First-principles data

compound & system & functional & remark & result \\
\hline
fluorine-terminated bixbyite-type In₂O₃(111) with a F surface density of 3.4 nm⁻² & ligand transfer F* + SOCl2 → Cl* + SOFCl, which hands Cl to a top In atom (originally bonded to 3 O and 3 F), in-plane supercell area: 1.78 nm2 & r²SCAN+rVV10 & this method missed its lab check on barriers; a higher saddle may lie on the way; the barrier may be largely the molecule's release from another site; the reagent may bind far more strongly at the surface's O & reaction barrier with respect to the adsorbed reactant 1.35 eV \\
α-cristobalite SiO₂ (101) slab, NH₂ coverage 4.9 nm⁻² & etch step (*O)3Si(OH) + H2O(g) → (*O)2Si(OH)2 + *OH (H2O breaking the Si-O back bond, with a neighbouring group of the surface as the proton's relay), lateral cell size: 1.63 nm² & r²SCAN+rVV10 & this method missed its lab check on barriers; a higher saddle may lie on the way; the surface is metastable, as it has a lower form & reaction barrier measured from the adsorbed initial state 1.72 eV; relative TS energy (separated reactants = 0) 1.14 eV; reverse barrier 1.21 eV \\
stepped H-terminated 4H-SiC(0001) surface with bilayer-high steps & reaction AlCH3(g) + H* → AlH(CH3)* (insertion in a surface bond) at a surface C atom at a step's edge, 2.62 nm² simulation cell & ωB97M-V//r²SCAN+rVV10 & not checked against measurements; a barrierless path may exist & activation energy with respect to the adsorbed reactant 1.66 eV; saddle-point energy relative to the separated reactants 1.38 eV; reverse barrier 2.65 eV; Ea,overall (largest energy increase from any state to a later one) 1.66 eV \\
clean GaSb(110) surface & reaction GaCl3(g) → GaCl2* + Cl* (dissociative adsorption; GaCl2 goes to the Sb atom and Cl to the Ga atom) at two bonded surface atoms (bare Ga and bare Sb), 1.58 nm² simulation cell & rev-vdW-DF2//r²SCAN+rVV10 & r2SCAN+rVV10 missed its lab check on barriers & activation energy with respect to the adsorbed reactant 0.78 eV; saddle-point energy relative to the separated reactants -1.10 eV; reverse barrier 0.47 eV \\
hydroxylated monoclinic HfO2(-111), with 2.3 terminal OH and 2.3 bridging OH per nm² & reaction O-H* + SiBr4 → O-SiBr3* + HBr (first ligand exchange), 1.31 nm² cell & RPBE//r²SCAN+rVV10 & r2SCAN+rVV10 missed its lab check on barriers; a higher saddle may lie on the way; a lower path may exist & ΔE‡ relative to the adsorbed reactants 0.84 eV; relative energy of the TS (separated reactants = 0) 1.59 eV; reverse barrier from the adsorbed products 0.39 eV; effective barrier with desorption included (largest climb from any state to a later one along the reaction path) 1.59 eV \\
ZrO₂ (amorphous) & reaction Zr-O + H2S → Zr-SH + H-O of one molecule with one Zr-O bond, for the bond with the lowest-energy transition state found & r²SCAN+rVV10 & barely checked against measurements; a learned potential made the glass; probably about 0.2 eV too low, to judge by coupled cluster on molecules; the search is unsure in glasses with a metal; the molecule may have easier ways to react; the attacked bond doesn't fully break; includes the molecule's move from another atom, where it may react more easily & activation barrier ΔE‡ referenced to the molecule's most stable precursor state at the bond 0.18 eV \\
MgSiO₃ (amorphous) & reaction Si-O + H2 → Si-H + H-O of one molecule with one Si-O bond, 3-bond average, typical sites & PBE0-D3(BJ) on r²SCAN+rVV10 geometries & barely checked against measurements; a learned potential made the glass; probably about 0.2 eV too low, to judge by coupled cluster on molecules; the search is unsure in glasses with a metal; at some sites a higher saddle may lie on the way; at some sites it includes the molecule's move from another atom, where it may react more easily & activation barrier ΔE‡ referenced to the molecule's most stable precursor state at the bond 2.05 eV \\
Ge(100)-(2×1), with one F on each dimer atom & etch step (*Ge)2(*GeF)GeF + HCl(g) → (*Ge)2GeClF + *GeHF (HCl breaking the Ge-Ge dimer bond), 1.28 nm² cell & r²SCAN+rVV10 & this method missed its lab check on barriers & reaction barrier measured from the adsorbed initial state 1.12 eV; relative TS energy (separated reactants = 0) 0.76 eV; reverse barrier 1.86 eV; overall activation barrier ΔE‡ (largest uphill difference between any state and a subsequent one) 1.12 eV \\
H-terminated Si(100)-(2×1) with one H per dimer atom & reaction Si-H* + SiH2(NMe2)2 → Si-SiH2(NMe2)* + HNMe2 (ligand exchange on a hydrogen-ended surface), computational cell spanning 1.18 nm^2 & HSE06-D3(BJ)//r²SCAN+rVV10 & not checked against measurements; a higher saddle may lie on the way & ΔE‡ relative to the adsorbed reactants 0.90 eV; relative energy of the TS (separated reactants = 0) 0.26 eV; ΔE‡_rev (from an intermediate) 0.37 eV \\
hydrogenated amorphous silicon, with 10% H (modelled as H12Si108) & reaction Si-Si + HBr → Si-Br + H-Si of one molecule with one Si-Si bond, at one 2.33 Å bond picked for a low transition state, with the attacked Si bonded to 4 Si, and the leaving Si to 4 Si at angles of 89°, 111° and 134° to the bond & PBE0-D3(BJ) on r²SCAN+rVV10 geometries & barely checked against measurements; a learned potential made the glass; other bonds change too; probably about 0.2 eV too low, to judge by coupled cluster on molecules; the attacked bond doesn't fully break & activation barrier ΔE‡ referenced to the molecule's most stable precursor state at the bond 0.41 eV \\
H-terminated AlN(0001)-(2×2) with N adatoms & reaction CH3(g) + H* → CH4(g) (abstraction by a radical) at a surface N adatom, 1.00 nm² simulation cell & rev-vdW-DF2//r²SCAN+rVV10 & r2SCAN+rVV10 missed its lab check on barriers; a higher saddle may lie on the way; an electron probably moves on adsorption; the barrier may be largely the molecule's release from another site; the surface has already gained unpaired spins & activation energy with respect to the adsorbed reactant 0.95 eV \\
amorphous Si3N4 with 4.3 NH2 and 4.3 NH per nm² & etch step (*N)SiF3 + H2O(g) → *NH + SiF3(OH)(g) (H2O breaking the last Si-N back bond; once the site has reacted with 2 HF), at the Si that starts bonded to F at 1.58, F at 1.58, F at 1.58 and N at 1.67 Å, whose 1.67 Å bond breaks, 1.16 nm² cell & rev-vdW-DF2//r²SCAN+rVV10 & r2SCAN+rVV10 missed its lab check on barriers; a lower path may exist; its edge-sharing tetrahedra may be unusually reactive; one patch of a glass that a learned potential made; one site of one small amorphous model; the surface is metastable, as it has a lower form & reaction barrier measured from the adsorbed initial state 1.26 eV; relative TS energy (separated reactants = 0) 0.84 eV; reverse barrier from the adsorbed products 1.56 eV \\
clean InAs(110) & etch step (*As)2(*AsBr)InBr → the surface without it + InBr(g) (InBr leaving; once the site has reacted with 1 Br2), in-plane supercell area: 1.57 nm2 & r²SCAN+rVV10 & not checked against measurements; the products lie above the transition state; the saddle covers only part of the step & activation energy barrier 2.05 eV; overall activation energy with desorption included, taken as the largest climb from any state to a later one 2.54 eV \\
GaAs(110) with full OH coverage of the surface Ga sites and full H coverage of the surface As sites (one per site) & reaction O-H* + InMe3 → O-InMe2* + CH4 (first ligand exchange), 1.35 nm² simulation cell & RPBE//r²SCAN+rVV10 & r2SCAN+rVV10 missed its lab check on barriers & activation energy with respect to the adsorbed reactant 0.69 eV; saddle-point energy relative to the separated reactants 0.70 eV; reverse barrier from the adsorbed products 1.58 eV \\
InN(0001) surface with spectator H adatoms away from the reaction site & reaction CH3* + H* → CH4(g) (recombinative desorption) at two neighbouring top atoms (In-CH3 and In-H), three out of four top-layer atoms carry H, 1.30 nm² simulation cell & RPBE//r²SCAN+rVV10 & r2SCAN+rVV10 missed its lab check on barriers & barrier height 1.71 eV \\
bare wurtzite ZnO(10-10) & ligand transfer O* + SOBr2 → O-SOBr* + Br*, which hands Br to a top Zn atom (originally bonded to 3 O), 1.34 nm² cell & r²SCAN+rVV10 & not checked against measurements; a higher saddle may lie on the way; a lower path may exist; other bonds change too; the saddle covers only a later part of the step & barrier height measured from the initial state of the reaction path 0.08 eV; transition-state energy vs. reactants at infinite separation -3.11 eV \\
GeS₂ (amorphous) & reaction Ge-S + NH3 → Ge-NH2 + H-S of one molecule with one Ge-S bond, 3-bond average, typical sites & PBE0-D3(BJ) on r²SCAN+rVV10 geometries & barely checked against measurements; a learned potential made the glass; probably about 0.2 eV too low, to judge by coupled cluster on molecules; at some sites a higher saddle may lie on the way; at some sites it includes the molecule's move from another atom, where it may react more easily & activation barrier ΔE‡ referenced to the molecule's most stable precursor state at the bond 1.29 eV \\
InF₃ (01-12) & ligand transfer F* + SnCl4 → Cl* + SnFCl3, which hands Cl to a top In atom (originally bonded to 6 F), in-plane supercell area: 1.17 nm2 & RPBE//r²SCAN+rVV10 & r2SCAN+rVV10 missed its lab check on barriers; a higher saddle may lie on the way; a lower path may exist; the barrier may be largely the molecule's release from another site; the saddle may be that of another motion & reaction barrier with respect to the adsorbed reactant 0.17 eV; transition-state energy vs. reactants at infinite separation 0.49 eV; reverse barrier from the adsorbed products 0.10 eV \\
clean GaN(10-10) surface & etch step (*N)2(*NH)GaF → the surface without it + GaF(g) (GaF leaving; once the site has reacted with 1 HF), lateral cell size: 0.99 nm² & r²SCAN+rVV10 & not checked against measurements; a spin crossing wasn't calculated; it's only for a move to another site; the saddle may be that of another motion & ΔE‡ 3.70 eV; reverse barrier from the adsorbed products 0.10 eV; effective barrier (largest energy rise from an earlier to a later state along the pathway, including desorption) 6.49 eV \\
bare TiO₂(101) (anatase) & reaction SiH3* → SiH2* + H* (further dissociation; following SiH3(NiPr2) → SiH3* + NiPr2*; the grafted Si is bonded to one O of the surface), 1.16 nm² simulation cell & r²SCAN+rVV10 & not checked against measurements & barrier height 0.97 eV; reverse barrier 0.01 eV \\
MgF2(110) & ligand transfer F* + Si(CH3)3(NMe2) → NMe2* + SiF(CH3)3, which hands NMe2 to a top Mg atom (originally bonded to 5 F), 1.58 nm² cell & rev-vdW-DF2//r²SCAN+rVV10 & r2SCAN+rVV10 missed its lab check on barriers & reaction barrier with respect to the adsorbed reactant 1.75 eV; transition-state energy vs. reactants at infinite separation 0.66 eV; reverse barrier from the adsorbed products 0.04 eV; overall activation energy with desorption included, taken as the largest climb from any state to a later one 2.49 eV \\
clean GaP(110) & etch step *GaCl2 + HCl(g) → *GaCl2-Cl + H (on 1 P), where Cl is shared with Ga (HCl splitting its H-Cl bond; once the site has reacted with 2 HCl), in-plane supercell area: 1.25 nm2 & RPBE//r²SCAN+rVV10 & not checked against measurements & Ea (relative to an intermediate) 1.12 eV; transition-state energy vs. reactants at infinite separation 0.28 eV; backward barrier from an intermediate 1.53 eV \\
otherwise H-covered Ge(001)-2×1 & reaction Ge2H6(g) → GeH3* + GeH3* (dissociative adsorption; GeH3 goes to the Ge atom and GeH3 to the P atom) at the two atoms of one dimer (bare Ge and bare P), 2.56 nm² cell & HSE06-D3(BJ)//r²SCAN+rVV10 with a ωB97M-V cluster correction & r2SCAN+rVV10 missed its lab check on barriers & activation energy with respect to the adsorbed reactant 0.86 eV; saddle-point energy relative to the separated reactants 0.39 eV; Ea,overall (largest energy increase from any state to a later one) 0.86 eV \\
otherwise uncovered (110) surface of AlSb & reaction H2(g) + CH3* → H* + CH4(g) (exchange with a surface group; the molecule's H atom bonds to the surface group's C atom, and the rest of the molecule stays on the surface) at a surface Al atom, Sb-H at a neighbouring site, 1.61 nm² periodic surface cell & RPBE//r²SCAN+rVV10 & not checked against measurements & activation energy with respect to the adsorbed reactant 1.36 eV; saddle-point energy relative to the separated reactants 1.41 eV; reverse barrier from the adsorbed products 1.41 eV; overall reaction barrier, maximum energy rise from any state to a subsequent state, including product desorption 1.41 eV \\